compound, symmetry, case, theory, remark, result
wurtzite ZnO, -, "(Va_Zn + Cu_Zn) complex, charge -1, spin 1, about Cs symmetry, nucleus: Zn with 4 O at 1.95 to 2.02 Å, 3.26 Å from the atom with the most spin, mean of 2 alike", DD-PBE0 on HSE06 geometries, -, quadrupole coupling eQVzz/h of ⁶⁷Zn 10.0 MHz; net spin on the atom (in its Voronoi cell) 0.003 electrons
monoclinic InGaZnO4, P2/m, "Zn_Ga, Ga and Zn ordered in rows, charge +1, spin 1, about Cs symmetry, nucleus: Zn with 4 O at 1.94 to 1.99 Å, 2.47 Å from the atom with the most spin, mean of 2 alike", PBEsol on HSE06 geometries, "the sign means little, as η is near 1", quadrupole coupling eQVzz/h of ⁶⁷Zn 7.20 MHz